rhombohedral Zr2V3W (R-3m), Nb incorporated on the Zr sublattice, doped with 12.5% niobium | r2SCAN+D3(BJ)-ATM | density of states within about 0.4 eV of the Fermi level 1.300 states/eV per atom
hexagonal ZrPdSn (P6_3/mmc) | SevenNet-0 (machine-learned potential) | shear modulus (Hill average) 37.01 GPa | Young's modulus (Hill average) 101.2 GPa | elastic constant C11 188.1 GPa | elastic constant C12 105.7 GPa | elastic constant C13 94.31 GPa | elastic constant C33 178.6 GPa
monoclinic ordered Ta0.5Nb0.5Cl3Br (C2) | r2SCAN+D3(BJ) | bulk modulus 18 GPa
monoclinic Ba3Ga2Si2 (C2/m) | r2SCAN+SOC | density of states within about 0.4 eV of the Fermi level 0.402 states/eV per atom
cubic MnRuCoGa(1 1 0) slab (F-43m), thickness t = 6.1 Å | PBEsol | work function 4.70 eV
orthorhombic PdNi2B (Cmcm) | PET-OMat-S (machine-learned potential) | shear modulus (Hill average) 56.81 GPa | Young's modulus (Hill average) 155.7 GPa | highest zone-centre vibration of the computed cell 536.5 cm⁻¹ | Poisson's ratio (Hill average) 0.370 | longitudinal speed of sound in a polycrystal 5.458 km/s | transverse speed of sound in a polycrystal 2.476 km/s
orthorhombic BaIrIn2(1 1 0) slab (Cmcm), thickness t = 12.3 Å | LDA (remark: doubtful) | density of states within about 0.2 eV of the Fermi level 0.724 states/eV per atom
NbSn2S6 (C2/m), sheet, 2 layers | r2SCAN+D3(BJ) | density of states within about 0.2 eV of the Fermi level 0.215 states/eV per atom